Calculated properties

Mg2NiIr3Si4 (P-4m2)
functional: r²SCAN
states at the Fermi level per eV per atom of its element (Ni 3d): 0.34
states at the Fermi level per eV per atom of its element (Ir 5d): 0.39
states at the Fermi level per eV per atom of its element (Si 3p): 0.35

PtNiZrSc (F-43m)
functional: r²SCAN
states at the Fermi level per eV per atom of its element (Sc 3d): 0.60
states at the Fermi level per eV per atom of its element (Zr 4d): 1.02
states at the Fermi level per eV per atom of its element (Ni 3d): 0.64
states at the Fermi level per eV per atom of its element (Pt 5d): 0.26

Sn6Ir4Y (I-42m)
functional: r²SCAN
states at the Fermi level per eV per atom of its element (Y 4d): 0.63
states at the Fermi level per eV per atom of its element (Ir 5d): 0.31
states at the Fermi level per eV per atom of its element (Sn 5s): 0.030
states at the Fermi level per eV per atom of its element (Sn 5p): 0.21

NiNbZrP (P2_1/m)
functional: r²SCAN
states at the Fermi level per eV per atom of its element (Zr 4d): 1.00
states at the Fermi level per eV per atom of its element (Nb 4d): 0.73
states at the Fermi level per eV per atom of its element (Ni 3d): 0.70
states at the Fermi level per eV per atom of its element (P 3p): 0.084